DFT results

crystal & symmetry & case & method & V/N [A^3/atom] \\
\hline
Ba2Zn2GePb & Amm2 & - & r²SCAN & 30 \\
Au3C & R-3m & - & MS-B86bl & 19 \\
trigonal AlB$_{2}$N$_{3}$ & P3m1 & +2% biaxial strain in the (11-20) plane & LDA & 7 \\
tetragonal La$_{2}$Ni$_{3}$P$_{4}$ & P$\bar{4}$m2 & - & r²SCAN & 17 \\
cubic MgIn$_{3}$O & Pm$\bar{3}$m & - & r²SCAN & 22 \\
rhombohedral Ti$_{3}$VCN$_{3}$ & R3m & - & PBEsol & 9 \\
trigonal InGaPBi & P3m1 & - & PBEsol & 28 \\
tetragonal TiMoRu$_{3}$Ir$_{3}$ & P4mm & - & mBEEF & 14 \\
TiPt2Ge3 & Pm & - & PET-OMat-S (machine-learned potential) & 17 \\
orthorhombic HfTiVInC & Pmmm & - & r2SCAN+SOC & 16 \\
cubic Ca$_{2}$AgIn & Fm$\bar{3}$m & - & LDA & 24 \\
monoclinic CaTaVO$_{6}$ & Cm & - & PBEsol & 13 \\
ordered Al0.5In0.5GaNAs & Pm & +3% equibiaxial strain in (001) & r²SCAN & 18 \\
tetragonal BaPtZnGe$_{2}$ & I$\bar{4}$m2 & - & HSE06 & 21 \\
tetragonal RbNa$_{2}$SbO$_{4}$ & I$\bar{4}$2m & +2% biaxial strain in the (001) plane & r2SCAN+D3(BJ) & 17 \\
tetragonal CdSnAs$_{2}$ & P$\bar{4}$m2 & +1.2% biaxial strain in the (001) plane & PET-OMat-S (machine-learned potential) & 30 \\
trigonal MgCd$_{2}$STe$_{2}$ & P3m1 & - & PET-MAD-S 1.6 (machine-learned potential) & 31 \\
rhombohedral BaGa & R$\bar{3}$m & -1.5% uniaxial strain along [11-20] & PBEsol & 37 \\
tetragonal Cu$_{2}$TlGaS$_{4}$ & I$\bar{4}$ & - & WC & 20 \\
monoclinic HfMo$_{3}$SSe$_{5}$Te$_{2}$ & Pm & - & rVV10 & 23 \\
triclinic AgGeSiP$_{3}$ & P1 & - & PBEsol & 20 \\
Ta2CoRu5 & I4/mmm & at 6 GPa & LDA & 13 \\
V2Al & I4/mmm & - & PBEsol & 14 \\
Ba2CuO3 & Immm & -1.5% biaxial strain in the (001) plane & HSE06 & 17 \\